First-principles data

ωB97M-V/SMD//B3LYP-D4 with no outer waters gives the aqueous conversion of [Cu(HPO4)(H2O)4] (square pyramidal, doublet, ligand bound by 1 phosphoryl O, protonated at phosphoryl O) to [Cu(HPO4)(H2O)3] (square pyramidal, doublet, ligand bound by 2 phosphoryl O, protonated at phosphoryl O) (balanced by liquid water; ligand, in any protonation state: phosphate) (remark: not checked against measurements) a standard Gibbs free energy change at 25 °C of 0.2 kJ mol⁻¹. PBE0-D3(BJ)/SMD//B3LYP-D4 with no outer waters gives the aqueous conversion of [Ca(C2H3O2)(H2O)6]⁺ (dodecahedral, singlet, ligand bound by 2 carboxyl O) to [Ca(C2H3O2)(H2O)7]⁺ (square antiprismatic, singlet, ligand bound by 1 carboxyl O) (balanced by liquid water; ligand, in any protonation state: acetate) (remark: not checked against measurements) a standard Gibbs free energy change at 25 °C of 4.0 kJ mol⁻¹. r2SCAN-D4/SMD//B3LYP-D4 with no outer waters predicts that the aqueous conversion of [Fe(C7H3NO4)(H2O)3]⁺ (distorted octahedral, sextet, ligand bound by 2 carboxyl O and 1 ring N) to [Fe(C7H3NO4)(H2O)4]⁺ (pentagonal bipyramidal, sextet, ligand bound by 2 carboxyl O and 1 ring N) (balanced by liquid water; ligand, in any protonation state: dipicolinate) (remark: not checked against measurements) has a standard Gibbs free energy change at 25 °C of 8.4 kJ mol⁻¹. PBE0-D3(BJ)/SMD//B3LYP-D4 with no outer waters predicts that the aqueous conversion of [Co(NO3)(OH)(H2O)4] (octahedral, quartet, ligand bound by 1 O) to [Co(NO3)(OH)(H2O)2] (trigonal bipyramidal, quartet, ligand bound by 2 O) (balanced by liquid water; ligand, in any protonation state: nitrate) (remark: not checked against measurements) has a standard Gibbs free energy change at 25 °C of -9.5 kJ mol⁻¹.